Simulation summary

Compound  Space group  Case  Functional  Work function [eV]
monoclinic Sr₂CuGe₂(010) surface  #12  8.7 Å film  vdW-DF3-opt2  3.12
tetragonal CeRh₂Sn₂(100) surface  #129  6.6 Å film  PBEsol  3.91